DFT results

| crystal | space group | system | functional | vacuum work function [eV] | expt. |
|---|---|---|---|---|---|
| CaCu5-type LaNi5 | P6/mmm | (10-10) surface, ending in LaNi over Ni | DFT (r2SCAN) | 3.15 | LaNi5 (phase not stated): work function = 3.47 eV (1200 to 1450 K, thermionic, at maximum emission current, thermionic emission) |